Computed values

1. amorphous InGaZnO4 quenched at 3 K/ps, Ga atom (bonded to 4 O; 3.05 Å from the defect) at an O vacancy holding two H (charge 0; as two H on metals; the missing O was bonded to 1 In, 1 Ga and 1 Zn; nearest metals Zn at 2.1 Å, In at 2.1 Å, Zn at 2.7 Å, Ga at 3.0 Å and Ga at 3.1 Å): LAK on r²SCAN geometries (remark: such values missed their lab check; a learned potential made the glass) ⁷¹Ga NMR quadrupolar coupling parameter C_Q 12.4 MHz
2. Ga2O3 (amorphous), Ga atom (bonded to 4 O at 1.80 to 1.93 Å), defect-free quenched configuration #1: LAK on r²SCAN geometries (remark: such values missed their lab check; a learned potential made the glass) ⁷¹Ga NMR quadrupolar coupling parameter C_Q -17.3 MHz